DFT results

(101)-oriented alpha-cristobalite SiO2 with 4.9 Q3 Si-OH surface sites per nm², band of the antisymmetric Hf-Cl stretch of Cl bonded to Hf (mixed with the torsion of OH bonded to Si; one mode per cell) at the reacting site before the step O-HfCl3* + H → O-HfCl2* + HCl (earlier: HfCl4 binds at O-H and loses Cl as HCl), cell covering 1.6 square nanometres
functional: PBEsol
remark: not checked against measurements; less sure, as it couples to atoms that were held
infrared intensity (per cell, field normal to the surface): 13 km/mol